Simulation summary

r²SCAN+rVV10 run on Rb3Tl3HgCl8 (space group R-3m) finished: average QTAIM atomic volume of Rb = 27.9 Å³, average QTAIM atomic volume of Tl = 32.9 Å³, average QTAIM atomic volume of Hg = 20.2 Å³, average QTAIM atomic volume of Cl = 33.7 Å³